{"formula": "orthorhombic YF3", "sg": "Pnma", "case": "Pt on Y's site", "xc": "the study of a defect (r2SCAN, along one configuration coordinate)", "full width at half height of the defect luminescence band at 300 K [eV]": 0.97, "total Huang-Rhys (HR) factor of the defect centre": 39.5}
{"formula": "GdIr2Ga2", "sg": "P4/nmm", "xc": "r2SCAN", "shear modulus [GPa]": 36, "elastic modulus [GPa]": 99}
{"formula": "Zn15Hf16RuO48", "sg": "P1", "xc": "r2SCAN", "formation energy from the elements [eV per atom]": -2.8}
{"formula": "GaSn2Bi(001)", "sg": "I-42d", "xc": "r2SCAN", "adsorption energy of intact H2O (r²SCAN) [eV]": -0.41}
{"formula": "Be26PdSe27", "sg": "F-43m", "xc": "HSEsol", "theoretical Eg [eV]": 0.0}
{"formula": "CdSO4", "sg": "Cmcm", "xc": "r2SCAN", "mass per unit volume [g cm⁻³]": 4.39, "energy relative to the most stable decomposition products [meV/atom]": -92, "cohesive energy Ec [eV per atom]": 4.10, "expt.": "CdSO4 (Pmn21): density = 4.691 g/cm³ (given as specific gravity)"}
{"formula": "Ga2SeS", "sg": "P-3m1", "xc": "HSE06", "theoretical lowest direct bandgap [eV]": 2.27}
{"formula": "YbO", "sg": "Fm-3m", "case": "no spin", "xc": "r2SCAN0", "formation energy from the elements [eV per atom]": -3.1}
{"formula": "HfBr", "sg": "R-3m", "case": "(0001) surface", "xc": "r2SCAN+D4", "surface energy σ [J m⁻²]": 0.1}
{"formula": "half-Heusler yttrium platinum antimonide", "xc": "r2SCAN with spin-orbit coupling", "E_inv (r2SCAN, negative for inverted bands) [eV]": 0.34}
{"formula": "NaAg23(PO4)8", "sg": "I-4", "xc": "r2SCANh", "formation energy from the elements [eV per atom]": -1.3}
{"formula": "ScRh3B", "sg": "Pm-3m", "xc": "r2SCAN+rVV10", "formation energy from the elements [eV per atom]": -0.8}